First-principles data

* tetragonal V6Ga2C (I4/mmm, No. 139), Vac_Ga⁰ defect, 36-atom simulation cell: r2SCAN (remark: doubtful: the average over energy may be far from the value at the Fermi level itself, and can even change the other way) DOS within ~0.4 eV of EF 0.726 states/eV per atom